Within DFT-r2SCAN, a Zn atom (bonded to 4 O; 2.98 Å from the defect) at an O vacancy holding one H (charge +1; as H on metal; the missing O was bonded to 4 Zn; nearest metals Zn at 1.8 Å, Zn at 2.0 Å, Zn at 2.5 Å, Zn at 3.0 Å and Ga at 3.0 Å) in a-Ga-Zn-O (cation ratio Ga:Zn = 1:2) (remark: such values missed their lab check; a learned potential made the glass) is found to have a QCC C_Q for Zn-67 of 22.5 MHz and an EFG tensor asymmetry of 0.85.
A Zn atom (neighbours O at 1.91, 1.99, 2.06 and 2.18 Å; nearest metal Zn at 2.67 Å; 2.04 Å from the defect) at an O vacancy (charge +2; the missing O was bonded to 1 In, 2 Ga and 1 Zn; nearest metals Zn at 2.0 Å, In at 2.1 Å, Ga at 2.2 Å, Ga at 2.3 Å and In at 3.7 Å) in amorphous In-Ga-Zn oxide (In:Ga:Zn = 3:1:2) was studied in HSE06 on r2SCAN geometries (remark: such values missed their lab check; a learned potential made the glass; includes a lasting rearrangement of the glass), where its QCC C_Q for Zn-67 equals -28.7 MHz and its EFG tensor asymmetry equals 0.63.
A Zn atom (bonded to 4 O at 1.93 to 2.11 Å) in amorphous InGaZnO_x (In/Ga/Zn molar ratio 4/2/3) (undefected host, quenched structure no. 6) was studied in r2SCAN with semicore states (remark: such values missed their lab check; a learned potential made the glass), where its QCC C_Q for Zn-67 equals 25.2 MHz.
Within DFT-r2SCAN, a Zn atom (bonded to 4 O; 3.71 Å from the defect) at an O vacancy holding one H (charge +1; as H on metal; the missing O was bonded to 4 In; nearest metals In at 2.1 Å, In at 2.2 Å, In at 2.6 Å, In at 3.0 Å and In at 3.5 Å) in amorphous In-Zn oxide (In:Zn = 2:1) (remark: such values missed their lab check; a learned potential made the glass) is found to have a QCC C_Q for Zn-67 of -17.9 MHz and an EFG tensor asymmetry of 0.81.